- La₅RuTe₄ (space group I4/m), (001) surface plane, 9.6 Å film: r2SCAN+SOC density of states N(E) averaged over approximately EF ± 0.2 eV 0.649 states/eV per atom
- MnGa12 (space group Im-3), (001) surface, 3.7 Å film: DFT-PBEsol density of states N(E) averaged over approximately EF ± 0.2 eV 0.523 states/eV per atom, DOS spin polarization near EF -18.03 %, largest atomic spin magnetic moment 3.338 μ_B
- InSnBi (space group I4mm), (100) surface plane, 5.4 Å film: DFT-r2SCAN (remark: doubtful) density of states N(E) averaged over approximately EF ± 0.2 eV 0.415 states/eV per atom
- NbNiAs (space group Pnma), (001) surface plane, 10.8 Å film: DFT-HSE06 density of states N(E) averaged over approximately EF ± 0.2 eV 0.351 states/eV per atom
- NbIr (space group Pmma), (100) surface plane, 20.5 Å film: DFT-r2SCAN density of states N(E) averaged over approximately EF ± 0.2 eV 0.651 states/eV per atom
- HfCoSi (space group P4/nmm): HISS density of states N(E) averaged over approximately EF ± 0.2 eV 0.468 states/eV per atom
- AgAl₅ (space group P3̄m1), (101̄0) surface plane, 5.0 Å film: DFT-HSE06 density of states N(E) averaged over approximately EF ± 0.2 eV 0.330 states/eV per atom
- Pd₃S₂ (space group R32), (101̄1) surface plane, 17.5 Å film: DFT-PBEsol density of states N(E) averaged over approximately EF ± 0.2 eV 0.381 states/eV per atom
- CaMgAuIn (space group Cmc2₁), (010) surface plane, 15.6 Å film: DFT-r2SCAN density of states N(E) averaged over approximately EF ± 0.2 eV 0.420 states/eV per atom
- Ta4SnC2P (space group P-6m2), (11-20) surface, 4.9 Å film: DFT-r2SCAN density of states N(E) averaged over approximately EF ± 0.2 eV 0.513 states/eV per atom
- Pd₂GeSi (space group P4mm), (110) surface plane, 4.8 Å film: r2SCAN+rVV10 density of states N(E) averaged over approximately EF ± 0.2 eV 0.159 states/eV per atom
- NbMoS₂Se₂ (space group Cm), 2D slab, 1 layer: r2SCAN+D3(BJ)-ATM density of states N(E) averaged over approximately EF ± 0.2 eV 0.495 states/eV per atom